With r2SCAN+rVV10, we obtain for H2O2/Ta(110), clean surface (coverage 0.81 per nm², reacted: split into 2 × OH (on Ta), 1 O-O bond opened) (remark: this method missed its lab check) a reactive adsorption energy relative to the gas-phase molecule (negative = exothermic) of -8.30 eV.
Calculations on Ta(NtBu)(NEt2)3 adsorbed on bare TiN(111), ending in Ti (coverage 0.68 per nm², reacted: split into TaC16H38N4 (on Ti) and H (on Ti), 2 C-H bonds opened and 1 Ta-H bond formed) with r2SCAN+rVV10 (remark: this method missed its lab check; the slab's magnetism is unchecked; the slab's magnetism is probably much exaggerated; other products may be lower) yield a reactive adsorption energy relative to the gas-phase molecule (negative = exothermic) of -6.41 eV.
With ωB97M-V//r2SCAN+rVV10, we obtain for MoCl5 adsorbed on hydroxylated monoclinic HfO2(001) with 7.6 × 10¹⁴ bridging OH per cm² (coverage 0.95 per nm², reacted: split into MoCl4 (on Hf and O) and Cl (on Hf), 1 Mo-Cl bond opened) (remark: not checked against measurements; other products may be lower) a reactive adsorption energy relative to the gas-phase molecule (negative = exothermic) of -2.74 eV.
With HSE06-D3//r2SCAN+rVV10, we obtain for iPrOH adsorbed on bare β-Si3N4(0001) (coverage 0.67 per nm², reacted: split into C3H7O (on Si) and H (on N), 1 O-H bond opened) (remark: not checked against measurements; the surface is metastable, as it has a lower form; other products may be lower) a reactive adsorption energy relative to the gas-phase molecule (negative = exothermic) of -4.04 eV.
Calculations on ClF3 adsorbed on the hydroxylated bixbyite In2O3 (111) surface (3.4 bridging OH nm⁻²) (coverage 0.56 per nm², reacted: split into OFCl (with O from the surface, unbound) and 2 × F (on In), 2 Cl-F bonds opened) with rev-vdW-DF2//r2SCAN+rVV10 (remark: not checked against measurements; other products may be lower) yield a reactive adsorption energy relative to the gas-phase molecule (negative = exothermic) of -2.59 eV.
With HSE06-D3//r2SCAN+rVV10, we obtain for atomic N adsorbed on Ge(111), with one H on each top Ge atom (coverage 0.80 per nm², reacted: NH (with H from the surface, on Ge)) (remark: not checked against measurements; other products may be lower) a reactive adsorption energy relative to the gas-phase molecule (negative = exothermic) of -3.42 eV.
With RPBE-D3//r2SCAN+rVV10, we obtain for WCl5 adsorbed on hydroxylated wurtzite ZnO(0001), with 5.6 bridging OH per nm² (coverage 0.92 per nm², reacted: WOCl5 (with O from the surface, on Zn)) (remark: not checked against measurements; the slab has an unscreened polarization field; other products may be lower) a reactive adsorption energy relative to the gas-phase molecule (negative = exothermic) of -4.47 eV.
Calculations on adsorbed SiH2Cl2 on bare amorphous Al2O3 (coverage 0.90 per nm², reacted: split into SiH2Cl (on O) and Cl (on Al), 1 Si-Cl bond opened) with ωB97M-V//r2SCAN+rVV10 (remark: not checked against measurements; one small patch, and a learned potential made the glass; other products may be lower) yield a reactive adsorption energy relative to the gas-phase molecule (negative = exothermic) of -2.57 eV.
With rev-vdW-DF2//r2SCAN+rVV10, we obtain for Ti(NMe2)4 adsorbed on hydroxylated rutile SnO2(110), with 4.7 terminal OH and 4.7 bridging OH per nm² (coverage 0.78 per nm², reacted: TiC8H25N4 (with H from the surface, on O)) (remark: not checked against measurements; depends on the slab's thickness; other products may be lower) a reactive adsorption energy relative to the gas-phase molecule (negative = exothermic) of -1.43 eV.
Calculations on H2O2/GaN(0001) with OH and H2O on the top-layer Ga atoms in a 3:1 ratio (coverage 0.95 per nm², reacted: split into O2H (on Ga) and H (on O), 1 O-H bond opened) with ωB97M-V//r2SCAN+rVV10 (remark: not checked against measurements; the slab has an unscreened polarization field; the surface is metastable, as it has a lower form; other products may be lower) yield a reactive adsorption energy relative to the gas-phase molecule (negative = exothermic) of -0.78 eV.
Calculations on SiH2I2 adsorbed on fluorinated anatase TiO2(101), with 5.2 terminal F and 5.2 bridging F per nm² (coverage 0.86 per nm², reacted: split into SiH2FI (with F from the surface, unbound) and I (on Ti), 1 I-Si bond opened) with r2SCAN+rVV10 (remark: not checked against measurements; other products may be lower) yield a reactive adsorption energy relative to the gas-phase molecule (negative = exothermic) of -0.69 eV.
With r2SCAN+rVV10, we obtain for CF2 adsorbed on hydroxylated monoclinic ZrO2(-111), with 2.3 terminal OH, 2.3 bridging OH and 2.3 H2O per nm² (coverage 0.75 per nm², reacted: CHF2 (with H from the surface, on O and Zr)) (remark: not checked against measurements; other products may be lower) a reactive adsorption energy relative to the gas-phase molecule (negative = exothermic) of -3.45 eV.